Q: What does LAK give for monoclinic ordered ZnSnSi0.5Ge0.5O5 (C2) (remark: doubtful: it includes the strain energy of another functional's geometry)?
A: The energy of mixing from ZnSnGeO5 and ZnSnSiO5 in the C2/c structure is 5.428 meV/atom.